Within a calculation of the electrons' pair interaction (RPA screening on LDA's bands, with Morel-Anderson retardation), CaRu2P2 [I4/mmm] is found to have a Coulomb pseudopotential μ* for a phonon energy of 25 meV of 0.07. Zn8Al [R-3m] was studied in a calculation of the electrons' pair interaction (RPA screening on LDA's bands, with Morel-Anderson retardation), where its Coulomb pseudopotential μ* for a phonon energy of 25 meV equals 0.08. ScTc2 [Fd-3m] was studied in a calculation of the electrons' pair interaction (RPA screening on LDA's bands, with Morel-Anderson retardation), where its Coulomb pseudopotential μ* for a phonon energy of 25 meV equals 0.11.